compound  symmetry  method  remark  E_form [eV atom⁻¹]
Cs₂LiFeF₆  P3̄m1  PBE+U  -  -2.97
MgS₃  P4̄2₁m  PET-OMat-S (machine-learned potential)  doubtful: it relaxed to a cell whose proportions differ from the given one's by over 8%  -0.47
CuFeSeTe  Pmm2  LDA  doubtful: it includes the strain energy of another functional's geometry  0.00
ordered Zn₀.₅Hg₀.₅S₀.₅Te₀.₅  P4/mmm  PBEsol  -  -0.08
GeSb2Se4  I-4m2  RPBE  -  -0.13
BiTaC₂  P3m1  PET-OMat-S (machine-learned potential)  doubtful: it includes the strain energy of another functional's geometry  0.72
ordered Cd₀.₅Zn₀.₅SiSe₃  R3  PBEsol  -  -0.37
AlBP₂  Amm2  PET-OMAD-S (machine-learned potential)  doubtful: it includes the strain energy of another functional's geometry  0.21
Ga₂NP  P3m1  PBE  -  -0.18
Ga₆O  R3̄m  MACE-MPA-0 (machine-learned potential)  -  -0.41
full-Heusler NbFe2Al  Fm-3m  PET-OMat-S (machine-learned potential)  -  -0.37
PtPdSi  F4̄3m  LAK  doubtful: it includes the strain energy of another functional's geometry  -0.66
BiNbSi₂  P6₃mc  PBE  doubtful: it includes the strain energy of another functional's geometry  0.68
K₂AgVSe₄  Fddd  TPSS  doubtful: it includes the strain energy of another functional's geometry  -0.85
molybdenum diphosphide (MoP₂)  P6₃/mmc  PET-MAD-S 1.6 (machine-learned potential)  -  0.29
Ca₃AsCl₃  Pm3̄m  r2SCAN  -  -2.30
Ru2P3  P63/mmc  PBEsol  -  -0.14
Cs₄PdNiSb₄  C2/m  WC  -  -0.48
ordered Sc₀.₅In₀.₁₂₅Al₀.₃₇₅N  C2/m  PET-OMat-S (machine-learned potential)  -  -1.34
TaAgO3  Pm-3m  LAK  doubtful: it includes the strain energy of another functional's geometry  0.38
Cd₂Bi  P6₃/mmc  MACE-MPA-0 (machine-learned potential)  -  0.09
ordered Ge₀.₇₅Si₀.₂₅  P6̄m2  r2SCAN  doubtful: it includes the strain energy of another functional's geometry  0.02
ScGaSi₂O₇  C2  LDA  doubtful: it includes the strain energy of another functional's geometry  -3.13
LiCaHSnO₄  P2₁  rSCAN  doubtful: it includes the strain energy of another functional's geometry  -2.11
Ni₂ZnGa  Pmm2  PBE  -  -0.32
Rb₂Ni₃TiF₁₂  R3̄m  PBE+U  -  -2.92
Hf2Mo3N5  R-3m  PBEsol  -  -0.95
PbMnI₄  R3̄m  LDA  -  -0.83
GdCu₄Ga₈  Fmmm  PBE+U  -  -0.21
PbZnBiCl  P6̄m2  LDA  doubtful: it includes the strain energy of another functional's geometry  -0.33
In2CuSn  C2/m  PBEsol  -  0.09
ordered Si₁.₅Ge₀.₅C  P6₃mc  r2SCAN  doubtful: it includes the strain energy of another functional's geometry  0.16